Calculated properties

| crystal | symmetry | system | method | remark | result |
|---|---|---|---|---|---|
| β-Si<sub>3</sub>N<sub>4</sub>(0001) surface terminated with 6.0 OH nm⁻² and 6.0 NH nm⁻² | - | reaction AcOH → OAc* + H* (by O-H scission, opening one of the surface's Si-N bonds; AcOH = acetic acid), 1.50 nm² supercell | rev-vdW-DF2//r2SCAN+rVV10 | not checked against measurements; the slab has a lower form | reaction energy (from the separated reactants to the adsorbed products) 0.86 eV |
| polar orthorhombic (Pca21) Hf0.5Zr0.5O2 with Ge on 6.25% of the cation sites | - | (001) film at +2% biaxial strain, one quasi-random Hf15Zr15Ge2O64 cell, uniform polarization reversal through the tetragonal structure | r2SCAN+rVV10 | not checked against measurements; the tetragonal structure is distorted | energy of the reversed state relative to the start, with the dopants left in place 7.3 meV per formula unit; spontaneous polarization (half the charge switched along c) 36.0 μC/cm² |
| CF<sub>2</sub>(ads) on bare monoclinic-phase HfO<sub>2</sub>(001) | - | coverage 0.95 per nm², reacted: split into CF (on Hf and O) and F (on Hf), 1 C-F bond opened | r2SCAN+rVV10 | the surface is metastable, as it has a lower form | net Bader charge on the adsorbate's original atoms -0.15 e; vacuum level shift on adsorption 0.36 eV |
| the aqueous oxidation of the Si-H bond of Si(OH)F2-H by HO2⁻ | - | 3 further explicit waters, etchant at 1 mol/L, multistep oxidation | DLPNO-CCSD(T)/CBS//B3LYP-D4 plus ωB97M-V/SMD solvation | this method missed its lab check; the change with temperature is unreliable | log10 of the Eyring rate per bond in s⁻¹ (80 °C, 1 mol/L of etchant) 1.7 |
| orthorhombic Al<sub>3</sub>Ni | #62 | native Al interstitial, most favourable hollow-site position identified, excluding dumbbell configurations | RPBE + dilute-defect thermodynamics with r2SCAN vibrations | not checked against measurements | log10 of the equilibrium concentration per lattice site at 400 °C (stoichiometric crystal) -15.5; log10 of the equilibrium concentration per lattice site at 400 °C (0.2 at.% excess Al) -14.2; log10 of the equilibrium concentration per lattice site at 400 °C (0.2 at.% excess Ni) -16.6 |
| rock salt Al0.83Sc0.17N with Ga on 16.7% of the cation sites | - | stress-free, one quasi-random Al32Sc8Ga8N48 cell | HSE06 on r2SCAN+rVV10 geometries | not checked against measurements | highest filled level relative to the wurtzite phase's (aligned at the anions) 0.90 eV; lowest empty level relative to the wurtzite phase's (aligned at the anions) -0.40 eV |
| amorphous InGaZnO4 | - | Ga atom (bonded to 5 O; to 4 O without the defect; 3.04 Å from the defect) at interstitial H (charge -1; as H on metal; nearest metals Ga at 1.7 Å, Zn at 1.7 Å, Ga at 3.0 Å, In at 3.3 Å and Ga at 3.4 Å) | r²SCAN | such values missed their lab check; a learned potential made the glass; the structure isn't a minimum in HSE06; usually not the lowest form at this charge | quadrupole coupling C_Q of ⁷¹Ga 19.6 MHz; field-gradient asymmetry η 0.46 |
| H<sub>2</sub>O* → OH* + H* on Mo(110) already carrying 2.7 × 10¹⁴ CH<sub>2</sub>CHCH<sub>2</sub>/cm² | - | surface cell area 1.12 nm² | optB88-vdW//rev-vdW-DF2 | not checked against measurements | reaction energy (each species adsorbed separately) -1.42 eV |
| W(110) (clean surface) | - | reaction Mo(MeCp)(CO)2(NO) → Mo(MeCp)(CO)(NO)* + CO* (Mo(MeCp)(CO)2(NO) = dicarbonyl(methylcyclopentadienyl)(nitrosyl)molybdenum) at a full inhibitor layer of acetic acid (bound by AcOH → C2H3O2* + ½ H2; 7.4 per nm²), less one molecule per cell,, 1.48 nm² supercell | r2SCAN+rVV10 | other bonds change too; the inhibitors move aside, over an unknown barrier | reacting Mo-C distance at the transition state 4.07 Å; reacting C-W distance at the transition state 2.27 Å |
| antipolar orthorhombic (Pbca) ZrO<sub>2</sub> doped with 12.5 cat.% Sn | - | stress-free, Zr<sub>28</sub>Sn<sub>4</sub>O<sub>64</sub> SQS supercell, one configuration | r2SCAN+rVV10 | not checked against measurements | energy relative to the polar Pca21 phase -10.4 meV per formula unit |
| wurtzite AlN with Be on 25% of the cation sites and Si on 25% of the cation sites | - | stress-free, one quasi-random Al24Be12Si12N48 cell | LDA | - | longitudinal sound speed along c at open circuit 11.31 km/s |
| SiO<sub>2</sub>(101) (α-cristobalite, 4.9 NH<sub>2</sub>/nm²) | - | reaction N-H* + HfCl4 → N-HfCl3* + HCl (first ligand exchange), 1.63 nm² surface cell | rev-vdW-DF2//r2SCAN+rVV10 | not checked against measurements; the surface is metastable, as it has a lower form | adsorption energy before reaction (negative if bound) -1.43 eV; reaction energy (from the separated reactants to the separated products) -0.07 eV; reaction energy (from the separated reactants to the adsorbed products, before desorption) -0.36 eV; desorption energy of the gaseous product 0.28 eV |
| wurtzite CoO(0001) with 5.7 bridging OH per nm² (a model of cobalt's native oxide) | - | reaction MoCl5 → MoCl5* (between the inhibitors) at a full inhibitor layer of acetic acid (bound by AcOH + OH* → C2H3O2* + H2O; 5.7 per nm²), less one molecule per cell,, 1.40 nm² cell | HSE06-D3(BJ)//r2SCAN+rVV10 | not checked against measurements; its electronic state is in doubt; the top may be a constrained point on the way into the layer | transition-state energy (relative to the separated reactants) -0.30 eV; activation barrier (from the adsorbed state) 0.47 eV |
| Pd atom adsorbed on the surface of a freestanding 1T-HfS<sub>2</sub> monolayer | - | - | r2SCAN+rVV10 + spin-orbit coupling | such values missed their lab check | transition level above valence band (+1/0) -0.05 eV; transition level below conduction band (+1/0) 1.61 eV; transition level relative to the vacuum level (+1/0) -6.69 eV |
| amorphous Ga-Zn oxide (Ga:Zn = 1:1) | - | Ga atom (bonded to 4 O; 3.73 Å from the defect) at interstitial H (charge -1; as a hydroxyl; nearest metals Ga at 2.2 Å, Ga at 2.4 Å, Zn at 2.4 Å, Zn at 2.6 Å and Zn at 2.7 Å) | r²SCAN | such values missed their lab check; a learned potential made the glass; metals trap two of the electrons, and in HSE06 such forms are almost never as stable as charge +1; includes a lasting rearrangement of the glass | quadrupole coupling C_Q of ⁷¹Ga 20.2 MHz; field-gradient asymmetry η 0.67 |
| splitting of a free SOF<sub>3</sub> molecule into neutral SOF<sub>2</sub> and F fragments | - | - | B2GP-PLYP-D3(BJ)//ωB97X-D3(BJ) | not checked against measurements | bond dissociation energy at 0 K 0.87 eV |